Simulation summary

compound & symmetry & system & functional & near-Fermi-level density of states (DOS, window half-width ≈ 0.4 eV) [states/eV per atom] \\
\hline
cubic WCr4Al & F-43m & neutral W vacancy defect, supercell size: 24 atoms & SCAN+rVV10 & 0.736 \\
Zr3TiN4 & C2/m & - & GGA-PBEsol & 0.372 \\
tetragonal Fr2ZnF5 & P4/mmm & - & SCAN+rVV10 & 0.590 \\
monoclinic TaMoS3Te & Pm & neutral S vacancy defect (site 6 of 6), supercell size: 24 atoms & r²SCAN+D3(BJ) & 0.314 \\